Calculated properties

r²SCAN gives an O atom (neighbours Zn at 1.92 Å (which has 4 O), Zn at 1.92 Å (4 O), In at 2.24 Å (5 O), In at 2.44 Å (6 O)) in amorphous indium zinc oxide with an atomic In:Zn ratio of 1:1 (quenched, defect-free, sample ID 2) (remark: not checked against measurements; a learned potential made the glass) an initial-state O 1s binding-energy shift (relative to its element's mean in the defect-free film) of 0.12 eV.